Within mBJ, MgCdHgSe3 (P3m1) (+0.8% biaxial strain in the (11-20) plane) is found to have an electron effective mass of 0.15 mₑ.
HfY2SiO7 (No. 8) was studied in PBE, where its electron effective mass equals 0.49 mₑ.
Al3LuO6 (No. 148) was studied in PBE, where its electron effective mass equals 0.39 mₑ.
lanthanum orthotantalate (No. 115) was studied in PBE (remark: doubtful), where its electron effective mass equals 0.87 mₑ.
Ga2B3N3P2 (No. 8) (external pressure of 10 GPa) was studied in PBEsol, where its electron effective mass equals 0.40 mₑ.
Ga2InN3 (No. 8) ((001)-plane biaxial strain: +3%, cell clamped out of plane) was studied in PBEsol, where its electron effective mass equals 0.07 mₑ.
WHfO5 (No. 107) was studied in LDA+U, where its electron effective mass equals 0.42 mₑ.
Within r2SCAN, Sn2CaBaO6 (No. 123) is found to have an electron effective mass of 0.25 mₑ.
Within PBEsol, CsBiF4 (R-3m) (at 6 GPa) is found to have an electron effective mass of 1.22 mₑ.
Within r2SCAN, Cd3MgSe4 (No. 38) (+1.5% [100] uniaxial strain) is found to have an electron effective mass of 0.13 mₑ.
Within r2SCAN, K2SnCl6 (Fm-3m) (+1.2% uniaxial strain along [110]) is found to have an electron effective mass of 0.41 mₑ.
SnK2GeCl6 (No. 6) (+1.5% biaxial strain parallel to (100)) was studied in PBEsol, where its electron effective mass equals 1.49 mₑ.
Within r2SCAN, beta-quartz silicon(IV) oxide (+1% biaxial strain parallel to (10-10)) is found to have an electron effective mass of 0.52 mₑ. In the lab, SiO2 (amorphous) shows an electron mass of 0.5 m_e (film, tunnelling effective mass, thermally grown thin oxide, Fowler-Nordheim tunnelling).
BaSrO2 (R-3m) (-4.5% biaxial strain in the (0001) plane) was studied in PBEsol+D3(BJ), where its electron effective mass equals 0.49 mₑ.
Within rev-vdW-DF2, PbGeO2 (No. 62) (at the lattice parameters of CdGeO2) is found to have an electron effective mass of 0.40 mₑ.
Within PBEsol, SnSi4C5 (No. 156) (+3% [1-100] uniaxial strain) is found to have an electron effective mass of 0.42 mₑ.
Within r2SCAN, Zn6Te5S (No. 157) is found to have an electron effective mass of 0.15 mₑ.
TiZrMg2O6 (No. 123) was studied in AM05, where its electron effective mass equals 0.28 mₑ.
1T-HfSe2 (P-3m1) (+3% biaxial strain in the (0001) plane, other dimensions held) was studied in rev-vdW-DF2, where its electron effective mass equals 0.56 mₑ.
Within PW91, AsAlO3 (No. 160) is found to have an electron effective mass of 0.76 mₑ.
Within LDA, Ba2ScGaO4F2 (I4/mmm) (+1% biaxial strain in the (110) plane) is found to have an electron effective mass of 0.49 mₑ.
Within optB88-vdW, VTaO5 (No. 11) (under +2.4% shear between [100] and [010]) (remark: doubtful: the cell may not be fully relaxed) is found to have an electron effective mass of 1.64 mₑ.
Zr3Ge3N8 (No. 5) was studied in PBEsol, where its electron effective mass equals 0.60 mₑ.
Within LDA, MoWS2Se2 (No. 187) is found to have an electron effective mass of 0.49 mₑ.
BeAl2P2S (P-6m2) (on the lattice of BeSc2P2S) was studied in PBE, where its electron effective mass equals 0.42 mₑ.
Within LDA, Ga3InP3As (No. 8) (-3% biaxial strain parallel to (001)) is found to have an electron effective mass of 0.10 mₑ.
Within LDA, Al3Ga5Se6S2 (No. 156) (+2% biaxial strain parallel to (0001)) is found to have an electron effective mass of 0.13 mₑ.
rhombohedral BaTiO3 (R3m) (+1.6% biaxial strain in the (10-10) plane) was studied in RPBE, where its electron effective mass equals 1.27 mₑ. Measurements on BaTiO3 (P4mm) find an electron mass of 6.5 m_e (n-type).
Within vdW-DF-cx, monoclinic InSe (C2/m) is found to have an electron effective mass of 0.20 mₑ. Experimentally, InSe (phase not stated) has an electron mass of 0.143 m_e.
CoVSi (No. 216) (-2% biaxial strain parallel to (001)) was studied in WC, where its electron effective mass equals 0.25 mₑ.
Ta2LiKO6 (No. 146) (external pressure of 6 GPa) was studied in PBEsol, where its electron effective mass equals 0.93 mₑ.
NbTaK2O6 (No. 99) (-1.5% [100] uniaxial strain) was studied in PBE (remark: doubtful), where its electron effective mass equals 0.42 mₑ.